Calculated properties

With PET-MAD-S 1.6 (machine-learned potential), we obtain for BC8 silicon (+3% biaxial (001) strain at constant perpendicular cell length) a lowest optical-branch frequency at the BZ center (negative for an imaginary mode) of 178.0 cm-1.
Calculations on trigonal Cl1 P1 Zn2 (P3m1) with PBEsol+D3(BJ) yield a lowest optical-branch frequency at the BZ center (negative for an imaginary mode) of 58.80 cm-1.
With DFT (PBE), we obtain for rhombohedral Hg2 Se1 Te1 (R3m) (lattice parameters set to Cd2SeTe values) a lowest optical-branch frequency at the BZ center (negative for an imaginary mode) of 18.04 cm-1.
With PET-OMat-S (machine-learned potential), we obtain for TiIr2NiSi4 (Pm) a lowest optical-branch frequency at the BZ center (negative for an imaginary mode) of 81.29 cm-1.
With PET-OMat-S (machine-learned potential), we obtain for ZrCo2 (Fd-3m) a lowest optical-branch frequency at the BZ center (negative for an imaginary mode) of 111.4 cm-1.
With DFT-LDA, we obtain for NiO (P42/mmc) (-1% uniaxial strain along [100]) a lowest optical-branch frequency at the BZ center (negative for an imaginary mode) of 224.2 cm-1.
With rigid-ion Morse (force field), we obtain for orthorhombic Ge1 O4 Sn1 (Cmmm) a lowest optical-branch frequency at the BZ center (negative for an imaginary mode) of 166.5 cm-1.
Calculations on fluorite-type cobalt disilicide (Fm-3m) (biaxially strained by +2% in the (001) plane) with GFN1-xTB (tight binding) yield a lowest optical-branch frequency at the BZ center (negative for an imaginary mode) of 273.7 cm-1.
With PET-OMAD-S (machine-learned potential), we obtain for monoclinic Ge2 P4 Si1 (P21/m) a lowest optical-branch frequency at the BZ center (negative for an imaginary mode) of -109.9 cm-1.
Calculations on w-aluminum nitride with DFT-LDA yield a lowest optical-branch frequency at the BZ center (negative for an imaginary mode) of 241.6 cm-1, a mean high-frequency relative permittivity of 4.419, a polarization-averaged long-wavelength refractive index of 2.102 and a refractive index difference n_e − n_o of 0.050. Measurements on it find an electronic permittivity of 4.6 and a refractive index of 2.15 (at 413.3 nm).
Calculations on orthorhombic F1 H3 Hg1 Mg1 (Amm2) with PET-MAD-S 1.6 (machine-learned potential) yield a lowest optical-branch frequency at the BZ center (negative for an imaginary mode) of -768.7 cm-1.
With MACE-MPA-0 (machine-learned potential), we obtain for tetragonal Ge1 Si3 (P-4m2) a lowest optical-branch frequency at the BZ center (negative for an imaginary mode) of 135.4 cm-1.
Calculations on trigonal Hf2 S1 Se3 (P3m1) (biaxially strained by +1% in the (0001) plane) with PBE+D3(BJ) yield a lowest optical-branch frequency at the BZ center (negative for an imaginary mode) of 23.35 cm-1.
With PET-MAD-S 1.6 (machine-learned potential), we obtain for NiAs-type SnCu (P63/mmc) (-0.5% uniaxial strain along [0001]) a lowest optical-branch frequency at the BZ center (negative for an imaginary mode) of 102.0 cm-1.
With DFT (PBEsol), we obtain for trigonal Cd2 Mg1 Te3 (P3m1) (+2% biaxial (0001) strain at constant perpendicular cell length) a lowest optical-branch frequency at the BZ center (negative for an imaginary mode) of 25.57 cm-1.
Calculations on orthorhombic Ge1 Hf2 O8 Si1 (Cmm2) with DFT (PBEsol) yield a lowest optical-branch frequency at the BZ center (negative for an imaginary mode) of 77.06 cm-1, a mean high-frequency relative permittivity of 4.541 and a polarization-averaged long-wavelength refractive index of 2.131.
Calculations on trigonal Cd1 Pb1 Te2 (P3m1) with MACE-MPA-0 (machine-learned potential) yield a lowest optical-branch frequency at the BZ center (negative for an imaginary mode) of 17.93 cm-1.
Calculations on rhombohedral B1 Ga1 P2 (R3m) (under uniaxial strain of -0.5% in the [0001] direction) with DFT (PBEsol) yield a lowest optical-branch frequency at the BZ center (negative for an imaginary mode) of 122.0 cm-1.
With r2SCAN meta-GGA, we obtain for Sc4Se3S (Pm-3m) a lowest optical-branch frequency at the BZ center (negative for an imaginary mode) of 59.37 cm-1.
With MACE-MPA-0+D3(BJ) (machine-learned potential), we obtain for B2NAs (P-4m2) (-0.5% biaxial strain in the (110) plane) (remark: doubtful: it relaxed to a cell whose proportions differ from the given one's by over 8%) a lowest optical-branch frequency at the BZ center (negative for an imaginary mode) of 309.5 cm-1.
With DFT (PBEsol), we obtain for cubic Li1 Pb1 (Fd-3m) a lowest optical-branch frequency at the BZ center (negative for an imaginary mode) of 80.13 cm-1.
With PET-OMat-S (machine-learned potential), we obtain for tetragonal Pd1 Pt1 Si2 (P4/mmm) a lowest optical-branch frequency at the BZ center (negative for an imaginary mode) of 48.50 cm-1.
Calculations on tetragonal Cd1 O4 Os1 Sr1 (I4mm) with MACE-MPA-0 (machine-learned potential) yield a lowest optical-branch frequency at the BZ center (negative for an imaginary mode) of -105.3 cm-1.
Calculations on SiSn (R-3m) (-1% biaxial strain in the (11-20) plane) with PET-OMat-S (machine-learned potential) yield a lowest optical-branch frequency at the BZ center (negative for an imaginary mode) of 49.19 cm-1.